Calculated properties

Within PBEsol+D3(BJ), GaAlNa2P2H2 (Cm) (remark: doubtful: it includes the strain energy of another functional's geometry) is found to have an energy of mixing from NaAlPH and NaGaPH in the P63mc structure of 1.306 meV/atom. Na4AlGa3P4H4 (Cm) was studied in HSE (remark: doubtful: it includes the strain energy of another functional's geometry), where its energy of mixing from NaAlPH and NaGaPH in the P63mc structure equals 0.612 meV/atom. GaAl3Na4P4H4 (Cm) was studied in PBEsol+D3 (remark: doubtful: it includes the strain energy of another functional's geometry), where its energy of mixing from NaAlPH and NaGaPH in the P63mc structure equals 0.898 meV/atom.